First-principles data

a free-standing (111) film of 5 cation layers cut from non-polar orthorhombic (Pbcn) Hf0.5Zr0.5O2, indexed on a 4.9 × 5.7 × 5.2 Å cell, Hf and Zr in alternate planes, bare; r²SCAN+rVV10 (remark: not checked against measurements; it may have no barrier to the lower form; only metastable); mean bond distance from O to its 2 nearest-neighbor cations at the surface where the vacuum level is lower: 1.99 Å; Bader charge averaged over O sites bound to 2 cations on the face of lower vacuum level: -1.27 e; mean bond distance from O to its 3 nearest-neighbor cations at the surface where the vacuum level is lower: 2.13 Å; Bader charge averaged over O sites bound to 3 cations on the face of lower vacuum level: -1.35 e
the gas-phase reaction Zr(OEt)4 + NH3 → Zr(NH2)(OEt)3 + EtOH; PBE0-D3(BJ) (remark: not checked against measurements; the saddle lies below the separated products; the barrier from the reactants' complex may be much higher); one-step enthalpic barrier at 298 K, measured from the isolated reactants: 30.5 kJ/mol; ΔS_act at 298 K, 1 bar (one step, reactants at infinite separation): -160 J/(mol K)
In-Ga-Zn oxide (amorphous, 1:3:6 metal atomic ratio), Zn atom (bonded to 4 O; 3.13 Å from the defect) at an O vacancy holding one H (charge +1; as H on metal; the missing O was bonded to 2 Ga and 2 Zn; nearest metals Ga at 1.9 Å, Zn at 2.1 Å, Zn at 2.5 Å, Ga at 3.0 Å and Zn at 3.1 Å); LAK on r²SCAN geometries (remark: such values missed their lab check; a learned potential made the glass); ⁶⁷Zn C_Q: -25.5 MHz
silicon, complex formed by a substitutional Pt impurity and the H interstitial, charge state -1; DFT-r2SCAN (remark: such values missed their lab check; the ground state's spin is unsure; one k-point can split like atoms by about 0.3 eV; the frozen core may make Si's shifts 10 to 20% too large); Si 2p EB(defective) − EB(pristine) in the initial-state picture for an atom 2.2 Å from the defect centre: -0.72 eV; initial-state Si 2p core-level shift (CLS) in binding energy vs. pristine bulk, mean over 2 atoms 2.3 Å from the defect centre: -0.11 eV; Si 2p EB(defective) − EB(pristine) in the initial-state picture for an atom 3.1 Å from the defect centre: -0.44 eV; initial-state Si 2p ΔBE referenced to the defect-free host (1 atom, distance to defect center 3.2 Å, algebraic minimum over 2 nonequivalent sites at that distance): -0.72 eV; initial-state Si 2p core-level binding energy shift relative to the pristine crystal, averaged over 2 atoms at 3.2 Å from the defect center (higher value of 2 inequivalent site types at that distance): -0.34 eV; initial-state Si 2p core-level shift (CLS) in binding energy vs. pristine bulk, mean over 2 atoms 3.6 Å from the defect centre: -0.24 eV
fluorinated α-Al2O3(0001), with 15.3 F per nm², ligand transfer F* + AlCl(CH3)2 → Cl* + AlF(CH3)2, which hands Cl to a top Al atom (originally bonded to 3 O and 3 F), 1.37 nm² cell; ωB97M-V//r²SCAN+rVV10 (remark: not checked against measurements; a surface atom is also pulled from its site; the product has a lower form); overall reaction energy, separated reactants to separated products: 2.53 eV; desorption energy of the volatile product: 1.91 eV
SiF2CH3* → SiFCH3* + F* on the Si-terminated tetragonal MoSi2(112) surface; rev-vdW-DF2 (remark: this method missed its lab check; no saddle was found on the path); E_max(proposed path) − E(adsorbed reactant): 0.33 eV
a shorted capacitor of wurtzite Al0.67Sc0.33N (0001) between N-ended NbN(111) electrodes, 8 cation planes thick, ordered alloy with zigzag chains of the rarer cation, rock-salt NbN strained to fit the film, abrupt single-domain model; r²SCAN+rVV10 (remark: not checked against measurements; the electrode is strained by up to 5.0%; an electrode reconstructed); zero-field out-of-plane polarisation of the structure at the film centre, referenced to the layered hexagonal structure: 106.8 μC cm⁻²; electric displacement field at the center of the film: 106.5 μC cm⁻²; mid-film strain along the film normal, referenced to bulk with identical in-plane lattice constants: 0.1 %
CH2CHCHCH2* → CH2CHCCH2* + H* on Rh(211); rev-vdW-DF2 (remark: this method missed its lab check); activation barrier relative to the adsorbed reactant: 0.96 eV; Ea,app (from the gas-phase reactant): -1.93 eV
amorphous silicon nitride with 20 at.% incorporated H (SiN:H, simulated as Si44N62H26), reaction Si-H + H2S → Si-SH + H2 of one molecule with one Si-H bond, one site selected as typical, initial bond length 1.47 Å, attacked Si linked to 1 H and 3 N, leaving-group H to 1 Si; r²SCAN on r²SCAN+rVV10 geometries (remark: the same calculation in r2SCAN+rVV10 missed its lab check on reaction energies; the glass is a bond-switching model); reaction energy ΔE (from the isolated molecule and bare glass, byproduct released as gas, negative if favorable): 0.15 eV
amorphous In-Zn mixed oxide with a molar In-to-Zn ratio of 2:1, In atom (bonded to 6 O at 2.07 to 2.27 Å), defect-free quenched configuration #1; LAK on r²SCAN geometries (remark: such values missed their lab check, which had only other elements; a learned potential made the glass); ¹¹⁵In quadrupole coupling C_Q (eQV_zz/h): -120 MHz
neutral Sn atom interacting with a neutral Lu atom in vacuum, spin treatment: unrestricted, state: lowest found; scalar-relativistic r²SCAN; net number of unpaired spins at a separation of 0.4 Å: 3; net number of unpaired spins at a separation of 0.45 Å: 3; net number of unpaired spins at a separation of 0.5 Å: 3; net number of unpaired spins at a separation of 0.6 Å: 3; net number of unpaired spins at a separation of 0.7 Å: 3; net number of unpaired spins at a separation of 0.8 Å: 3
gas-phase dissociative ionization e⁻ + ZrCl2(OEt) → ZrCl2⁺ + OEt + 2 e⁻; r²SCAN-D4//ωB97X-D3(BJ) (remark: not checked against measurements; a structure keeps a stray imaginary mode); thermodynamic threshold (T = 0 K): 12.29 eV
amorphous In-Ga mixed oxide with a molar In-to-Ga ratio of 1:2, O atom (bonded to 2 In and 1 Ga at 1.86 to 2.17 Å), defect-free quenched configuration #2; r²SCAN with semicore states (remark: such values missed their lab check; a learned potential made the glass); nuclear quadrupole coupling constant C_Q of ¹⁷O: -3.68 MHz
tetragonal (P42/nmc) Hf0.25Zr0.75O2 with Ge on 6.25% of the cation sites, stress-free, one quasi-random Zr23Hf7Ge2O64 cell; r²SCAN+rVV10 (remark: this method missed its lab check); E − E_Pca2_1: -8.6 meV per formula unit
amorphous InGaZnO4, 12 O atoms (those within 4 Å of the defect) at an O vacancy holding one H (charge -1; as H on metal; the missing O was bonded to 2 In, 1 Ga and 1 Zn; nearest metals In at 2.1 Å, Ga at 2.1 Å, Zn at 2.2 Å, In at 2.3 Å and Zn at 3.3 Å); DFT-r2SCAN (remark: not checked against measurements; a learned potential made the glass; it may ionize in a larger cell; metals trap two of the electrons, and in HSE06 such forms are almost never as stable as charge +1; without the cell's charged background, about 0.2 eV higher per unit of positive charge); initial-state ⟨EB(defect) − EB(no defect)⟩ for the O 1s level of the same atoms: -0.06 eV
RuCl2(CO)2 adsorbed on Al-terminated RuAl(100); rev-vdW-DF2; net Bader charge of the adsorbate: -3.63 e; adsorption-induced work function shift Δφ for a surface area of 1.07 nm² per adsorbate: 1.55 eV; upper end of the adsorbate's harmonic vibrational spectrum: 1981 cm^-1
non-crystalline HfO2 with 6.7 surface OH groups per square nanometer, reaction C6H5S* + H* → PhSH at a full inhibitor layer of benzenethiol (bound by PhSH + OH* → C6H5S* + H2O; 4.2 per nm²), surface cell area 1.19 nm²; transition-state theory on r²SCAN+rVV10 (remark: this method missed its lab check on layers' densities and losses; one patch of a glass that a learned potential made); forward activation energy from the Arrhenius equation at 250 °C: 0.41 eV; log10(A/s⁻¹) for the forward reaction at 250 °C: 13.0; log10[k₊ (s⁻¹)] for the forward reaction at 250 °C: 9.0; log10 of the backward rate constant (s⁻¹) at 250 °C: 10.5; Arrhenius activation energy for desorption of the gaseous product at 250 °C: 1.12 eV; log10 A (s⁻¹) for desorption of the gaseous product at 250 °C: 18.1
hydrogenated a-SiC containing 42 atom % H (Si40C44H60 supercell), reaction Si-Si + H2O → Si-OH + H-Si of one molecule with one Si-Si bond, at a representative 2.4 Å Si–Si bond, attacked Si coordinated by 1 H, 1 C and 2 Si, leaving Si by 3 C and 1 Si at 89°, 111° and 119° to the bond; PBE0-D3(BJ) on r²SCAN+rVV10 geometries (remark: barely checked against measurements; the glass is a bond-switching model; probably about 0.2 eV too low, to judge by coupled cluster on molecules); saddle-point energy (isolated molecule + pristine glass taken as zero): 2.80 eV; ETS − E(lowest state of the molecule beside the bond): 3.24 eV
Ir (Fm-3m), free-standing 0.77 nm thick (100) film, 4 atomic layers, with 6.7 F atoms/nm² adsorbed in an ordered layer on the top face; PBEsol on rescaled r²SCAN geometries; N(EF) per atom of the conductor: 1.34 states/(eV atom)
θ-CuAl2(110)/C (11.5 nm⁻²)/θ-CuAl2(110) junction with Al termination below and Al2 termination above, lower layer first, close-packed rows parallel; LAK + Landauer transport (remark: the same calculation in r2SCAN missed its lab check on sharp joins of pure metals; an idealized interface; may not be converged; a lower structure may exist); RA: 3.14 fΩ m²; electron reflection coefficient R (mean): 73.4 %; G/A (Landauer): 0.2340 ×10¹⁵ S/m²
outward diffusion of C at the Si-terminated TaSi2(10-12) surface, 1.0 C atoms/nm², from its most stable site up to 2.15 Å deep to that on the surface; r²SCAN+rVV10 + harmonic transition-state theory on rescaled rev-vdW-DF2 geometries and vibrations (remark: not checked against measurements); log₁₀ k (T = 200 °C, k in s⁻¹): 6.6; log₁₀ k (T = 300 °C, k in s⁻¹): 7.8; log₁₀ k (T = 400 °C, k in s⁻¹): 8.5
SiHCl3* → SiHCl2* + Cl* on the Si-terminated C54-TiSi2(111) surface; harmonic transition-state theory on rev-vdW-DF2 (remark: this method missed its lab check on barriers; an adsorbed state has a lower form, perhaps behind a barrier; a pose with a barely broken bond is lower; a lower path, on which other bonds change too, may exist); log10(kf/s⁻¹) at 200 °C: 5.9; log10(kf/s⁻¹) at 300 °C: 6.9; log10(kf/s⁻¹) at 400 °C: 7.7
reaction MoO2(acac)2* + O* → MoO2(CH3C(O)CC(CH3)O)(acac)* + OH* on Mo(110), acac: acetylacetonate; harmonic transition-state theory on r²SCAN+rVV10//rev-vdW-DF2 (remark: the same calculation in rev-vdW-DF2 missed its lab check on barriers); log10 of the forward rate constant in site⁻¹ s⁻¹ at 200 °C and unit coverages: 1.0; log10 of the forward rate constant in site⁻¹ s⁻¹ at 300 °C and unit coverages: 3.1; log10 of the forward rate constant in site⁻¹ s⁻¹ at 400 °C and unit coverages: 4.5
5-layer stack of WS2 in AbA CaC AbA BaB AcA stacking, stacking listed bottom to top, anions in uppercase; rev-vdW-DF2 with spin-orbit coupling (remark: not checked against measurements); absolute Γ-point VBM position (referenced to the vacuum above): -5.426 eV; projected weight of the highest-energy valence band state on layer 1 from the bottom: 4 %; projected weight of the highest-energy valence band state on layer 2 from the bottom: 17 %; projected weight of the highest-energy valence band state on layer 3 from the bottom: 35 %; projected weight of the highest-energy valence band state on layer 4 from the bottom: 33 %; projected weight of the highest-energy valence band state on layer 5 from the bottom: 10 %
Cu_3/graphene, most stable isomer not lying flat on the surface; r²SCAN+rVV10; shortest Cu-Cu bond length in the cluster: 2.28 Å; minimum distance to surface C atoms: 2.12 Å; Σq_Bader over the cluster atoms: 0.59 e; net spin magnetisation of the cluster by Hirshfeld partitioning: 0.3 Bohr magnetons; cluster–support adhesion energy, E_adh (gas-phase cluster fixed in the adsorbed geometry as reference, positive for binding): 1.61 eV
non-crystalline SiO2 with 4.1 surface OH groups per square nanometer, reaction O-H* + AlMe2(OiPr) → O-AlMe(OiPr)* + CH4 (AlMe2(OiPr) = isopropoxodimethylaluminium) at a full inhibitor layer of acetic acid (bound by AcOH + OH* → C2H3O2* + H2O; 3.4 per nm²), in-plane cell area 1.45 nm², pressure of the gas 10 Pa; transition-state theory on HSE06-D3(BJ)//r²SCAN+rVV10 (remark: not checked against measurements; an unconfirmed saddle; one patch of a glass that a learned potential made; the slab has a lower form; with estimated vibrations); log10 of the rate constant from the adsorbed state in s⁻¹ at 250 °C: 2.3
yttrium-doped wurtzite GaN (25% of cation sites), relaxed lattice parameters and positions (zero stress), one Ga36Y12N48 SQS, no configurational averaging; DFT-r2SCAN (remark: not checked against measurements); thickness-mode electromechanical coupling coefficient kt²: 7.7 %
one Ru adatom on Ru(0001) with substitutional Mn at x = 0.25 in the first atomic layer; r²SCAN+rVV10 (remark: this method missed its lab check on metal adatoms; the added element's arrangement is assumed); Eb of the adatom relative to the free atom (negative = bound): -5.447 eV
CH3CCHC* → CH2CCHC* + H* on Co(0001); r²SCAN+rVV10//rev-vdW-DF2 (remark: not checked against measurements); reaction energy with each species adsorbed separately: 0.05 eV
oxygen interstitial near the heterointerface of an amorphous Al2O3 film on amorphous InGaZnO4, 0.8 Å into the amorphous InGaZnO4 from interface 1, bonded to 1 O at charge +2, bonded to 1 Al + 1 Ga + 1 Zn at charge -2; TASK (remark: one site in one model; the same calculation in HSE06 missed its lab check); effective correlation energy U for defect charge q = +1: 0.41 eV
CuAu-I ordered In0.5Ga0.5As (P-4m2, No. 115), In vacancy, ordered alloy, lowest-energy configuration for each charge state; DD-r²SCAN (remark: not checked against measurements); Ω_rel for q = -1 with EF at the valence-band maximum: -26.2 Å3; relaxation volume in charge state -1 with the Fermi level at the conduction band minimum: -42.1 Å3; slope of defect formation energy vs. (001) biaxial tensile strain, charge state -1, Fermi level at VBM: 256 meV/%; change in formation energy per unit tensile strain under uniaxial stress along [100] of the tetragonal cell, charge state -1, Fermi level at the valence band maximum: 126 meV/%
one excess Al atom in hydrogenated a-SiCN at 39 at.% H, averaged over the lowest-energy site in each cell; DFT-r2SCAN (remark: not checked against measurements; the glass is a bond-switching model; charge or spin leaves the guest in some cells); (+/0) CTL above the VBM: 2.42 eV